CsRbV<sub>2</sub>As<sub>4</sub> (space group F-43m, no. 216) / PBEsol / formation energy from the elements -0.2 eV per atom